the reaction Al(CH3)* + H* → Al* + CH4* on Ru(10-15) | harmonic transition-state theory on optB88-vdW//rev-vdW-DF2 (remark: the same calculation in rev-vdW-DF2 missed its lab check on barriers) | log10 of the forward rate constant in s⁻¹ at 200 °C, per site at unit coverages: -2.2 | log10 of the forward rate constant in s⁻¹ at 300 °C, per site at unit coverages: 0.4 | log10 of the forward rate constant in s⁻¹ at 400 °C, per site at unit coverages: 2.2 | 300 °C reverse rate constant per site at unit coverages, log10(k/s⁻¹): 2.4
non-crystalline InGaZnO<sub>4</sub>, O atom (of a hydroxyl; neighbours Ga at 1.89 Å (which has 4 O), Ga at 1.89 Å (4 O); H at 1.005 Å; 1.0 Å from the defect) at interstitial H (charge +1; as a hydroxyl; nearest metals Ga at 2.4 Å, Zn at 2.6 Å, Ga at 2.6 Å, Ga at 3.1 Å and Zn at 3.1 Å), spectrum broadened by 1 eV, photon energies calibrated using the experimental ZnO peak | r²SCAN with half a core hole (remark: not checked against measurements; a learned potential made the glass) | oxygen K-edge photoabsorption cross section at peak 1 of 2: 1.08 Mb | cross section at the 2nd of 2 maxima in the O K-edge NEXAFS: 1.49 Mb